{"compound": "tetragonal FeCo3Pt4", "space_group": "I4/mmm", "system": "neutral Co_Fe, 32-atom supercell", "method": "GGA-PBEsol", "DOS within ~0.4 eV of EF [states/eV per atom]": 1.087, "spin polarization P close to the Fermi level [%]": -51.17, "total magnetization of the cell [μB]": 39.26, "maximum local spin moment [μB]": 3.016}